Within r2SCAN, Cs2F4Zn (space group I4/mmm) is found to have an average Bader volume of Cs of 33.1 Å^3, an average Bader volume of Zn of 8.8 Å^3 and an average Bader volume of F of 14.2 Å^3.
Within r2SCAN+U, BaV2F6 (space group P-31m) is found to have a cell volume per atom of 16.2 Å3/atom.
Within HSE06, KSrTiF6 (space group Imma) is found to have a calculated band gap E_g of 3.26 eV.
Within r2SCAN+rVV10, Rb2S6UY2 (space group C2/m) is found to have a sulfur 3p occupation number per atom of 4.8 and a barycentre of the filled part of the S 3p band referenced to the valence band edge E_v of -2.66 eV.